Calculated properties

## aqueous conversion of [Ta(C2O4)2(OH)2(H2O)]⁻ (pentagonal bipyramidal, singlet, ligand bound by 4 carboxyl O) to [Ta(C2HO4)(C2O4)(OH)3]⁻ (octahedral, singlet, ligand bound by 3 carboxyl O, protonated at carboxyl O), balanced by liquid water; ligand, in any protonation state: oxalate
PBE0-D3(BJ)/SMD//B3LYP-D4 with no outer waters results
remark: not checked against measurements
standard Gibbs energy change at 25 °C: 9.9 kJ/mol

## lanthanum-doped tetragonal HfO2 (space group P42/nmc) with La on 6.25% of its cation sites and compensating vacancies on 1.56% of its O sites, -2% biaxial strain relative to the polar phase's (111) plane, lowest-energy orientation for this phase, one Hf30La2O63 SQS cell
LDA results
remark: the same calculation in r2SCAN+rVV10 missed its lab check; the tetragonal cell is distorted, and is tetragonal only on average
energy relative to the polar Pca21 film: 0.3 meV per formula unit

## bare β-Ga2O3(010), ordered monolayer of the thiol C18H38S (R-SH → RS* + H*, R = octadecyl, H* on a surface anion), 2.91 molecules per nm², 2 per cell
BEEF-vdW on rev-vdW-DF2 geometries results
remark: this kind of calculation missed its lab check; such changes were mostly too negative
change in work function on coating (the step in the vacuum level, with no band bending): -1.02 eV

## reaction Si2Cl6* → 2 SiCl3* on Si-terminated IrSi(011) (axes b < a < c) precovered with 7.6 Cl per nm², surface cell area 1.57 nm²
harmonic transition-state theory on rev-vdW-DF2 results
remark: this method missed its lab check on clean surfaces' barriers; the layer rearranges into a higher form than its reference, and a lower one may exist; only an estimate, as no saddle converged; may be too fast, as any rise to the separated fragments isn't counted
log10 of the forward rate constant in s⁻¹ (200 °C): -23.7
log10 of the forward rate constant in s⁻¹ (300 °C): -17.6
log10 of the forward rate constant in s⁻¹ (400 °C): -13.3
log10 of the reaction probability per collision from the gas (300 °C, if the layer doesn't block it): -31.1